CoCl2(10-14) with one added CoCl2 unit, added Co atom (originally bonded to 4 Cl) carrying 1 CO, 1.49 nm² surface cell / r²SCAN+rVV10 / Bader charge of the Co atom: 1.16 e / combined Bader charge of the ligands: -0.06 e / outward displacement Δz of the cobalt atom: 0.64 Å / shortest Co–surface bond length: 2.20 Å / remaining back-bond count of the Co atom to the surface: 3
clean CoO(100), top Co atom (originally bonded to 5 O) carrying 2 hfac (the surface has 2 H on its O atoms), 1.42 nm² surface cell / r²SCAN+rVV10 (remark: crowded by its periodic images) / Bader charge of the Co atom: 1.28 e / combined Bader charge of the ligands: -1.79 e / outward displacement Δz of the cobalt atom: 0.98 Å / shortest Co–surface bond length: 1.92 Å / remaining back-bond count of the Co atom to the surface: 2
Co(0001) with an adatom, added Co atom (originally bonded to 3 Co) carrying 1 HCOO, 1.31 nm² cell / r²SCAN+rVV10 (remark: a state may be metastable) / Bader charge of the Co atom: 0.42 e / combined Bader charge of the ligands: -0.68 e / outward displacement Δz of the cobalt atom: 0.02 Å / shortest Co–surface bond length: 2.25 Å / remaining back-bond count of the Co atom to the surface: 3
rutile (TiO2), point defect Co_{i} / r²SCAN / Bader charge of the Co atom in charge state +4: 1.61 e / Bader charge of the Co atom in charge state +3: 1.43 e / Bader charge of the Co atom in charge state +2: 1.22 e / Bader charge of the Co atom in charge state +1: 1.06 e